First-principles data

| crystal | symmetry | system | method | remark | lowest principal value of the elastic dipole (positive if it expands the crystal) (charge +2, Fermi level at the valence band top) [eV] | middle principal value of the elastic dipole (positive if it expands the crystal) (charge +2, Fermi level at the valence band top) [eV] | highest principal value of the elastic dipole (positive if it expands the crystal) (charge +2, Fermi level at the valence band top) [eV] |
|---|---|---|---|---|---|---|---|
| HfO2 | Pca21 | interstitial Ti, in the lowest form on its migration path | PBEsol | depends on the cell's size; the supercell may bias an open shell's anisotropy; not checked against measurements | 17.5 | 19.1 | 28.7 |